When the anti-CdCl2-type Cs2O (11-20) surface (film thickness 8.3 Å) is calculated with r²SCAN+D4, the ionization potential is 2.00 eV.

When an atomically thin sheet of AlPN2 is calculated with GGA-PBEsol, the electron affinity is 4.52 eV.

We ran SevenNet-0+D3(BJ) (machine-learned potential) on the MgZnO2 (001) surface (I41/amd) (film thickness 8.6 Å) and found that its surface energy is 1.12 J/m².

We ran GGA-PBEsol on the HfZrC2 (110) surface (P4/mmm) (film thickness 7.0 Å) (remark: doubtful: the k-mesh, or the interpolation on it, may be too coarse) and found that its density of states within about 0.2 eV of the Fermi level is 0.185 states/eV per atom.

We ran MACE-MPA-0 (machine-learned potential) on BaSr3Hg2Bi4 (Cm) and found that its volume is 37.9 Å³ per atom.

When a (10-10) film of AlCu (about 7 Å thick ({211} on the underlying cubic axes), with Ag for the outermost Cu) is calculated with GGA-PBE, the density of states within about 0.2 eV of the Fermi level is 0.302 states/eV per atom.

We ran HSE06@PBE on the (11-20) surface of Li3LaCSe (P3m1) (6.1 Å film) and found that its electron affinity is 1.93 eV.

We ran PBE+D3(BJ) on Na2LiGa3S3Se3 (P31m) and found that its theoretical smallest direct gap is 1.251 eV.

We ran GGA-PBE on a neutral Cl-site vacancy (site 2 of 4) in Rb4FeSbCl12 (P4/mmm) (36 atoms/cell) and found that its mean outward shift of the defect site's first shell of neighbours is -0.141 Å and its largest shift of a host atom is 0.637 Å.

When RbCdBr3 (Pm-3m) is calculated with GGA-PBEsol, the mean electron effective mass is 0.15 electron masses.

When a (110)-oriented surface of sinoite (Si2N2O) (film thickness 18.8 Å) is calculated with PBE+D4 (remark: doubtful: it includes the strain energy of another functional's geometry), the surface energy is 2.06 J/m².

When the chalcopyrite CuInTe2 (110) surface (film thickness 8.9 Å) is calculated with r²SCAN, the mean distance to the nearest neighbour is 2.597 Å, the distance between the film's outermost nuclei is 7.059 Å and the shortest distance between two atoms is 2.497 Å.

When the (100) surface of KAlF4 (I-4m2) (7.3 Å film) is calculated with GGA-PBE, the electron affinity is 2.70 eV.

We ran GGA-PBE on TiOsP (P31m) and found that its density of states within about 0.4 eV of the Fermi level is 0.615 states/eV per atom.

We ran HSE06@PBE on the CuPt-ordered AlGaAs2 (11-20) surface (film thickness 10.2 Å) and found that its electron affinity is 4.06 eV.

We ran GGA-PBE on the PdCoO2 delafossite (11-20) surface (film thickness 4.2 Å) (remark: doubtful: it includes the strain energy of another functional's geometry) and found that its surface energy is 1.54 J/m².

We ran GGA-PBEsol on CeZnSbO (P4/nmm) and found that its volume is 19.6 Å³ per atom.

When an atomically thin sheet of BiSb3Se4Te2 is calculated with LDA, the theoretical widest gap near the Fermi level is 0.768 eV and the theoretical gap between filled and empty levels is 0.768 eV.

We ran GGA-PBE on TiNiCu (I4mm) and found that its density of states within about 0.4 eV of the Fermi level is 0.517 states/eV per atom.

When Sn on the Sb site in a sheet of MnSb2F12 (25% Sn-doped) is calculated with GGA-PBEsol, the net spin moment of the cell is 9 μB and the largest spin moment on one atom is 3.764 μB.

We ran GGA-PBEsol on Ga on the Si site (next to 1 Mo, 5 Pt and 2 Si) in MoPt2Si3 (Pmc21) (substituted fraction x = 1/12) and found that its substitution energy is 0.31 eV.

In the lab, GaN (P63mc) shows an ionisation energy of 7.5 eV (p-type; sum of electron affinity and band gap). We ran HSE06@PBE on the hexagonal GaN (10-10) surface (film thickness 8.4 Å) and found that its ionization potential is 6.53 eV.

In experiments on ZnS (phase not stated), the band gap is 3.68 eV (bulk, approximate value). When ZnS (P3m1) is calculated with PBE0@PBE, the theoretical widest gap near the Fermi level is 3.954 eV and the theoretical gap between filled and empty levels is 3.954 eV.

We ran PBE+D3(BJ) on a sheet of BiSbTe3 (C2/m) (2 layers) and found that its theoretical smallest direct gap is 0.478 eV.